DFT results

r2SCAN gives Ca3SbBO3 (P63/mmc) an rms vibrational amplitude of calcium in the c direction at 298 K of 0.087 Å, a Ca RMS displacement ⊥ c at 298 K of 0.092 Å, an rms vibrational amplitude of antimony in the c direction at 298 K of 0.078 Å, a Sb RMS displacement ⊥ c at 298 K of 0.092 Å, an rms vibrational amplitude of boron in the c direction at 298 K of 0.088 Å and a B RMS displacement ⊥ c at 298 K of 0.070 Å.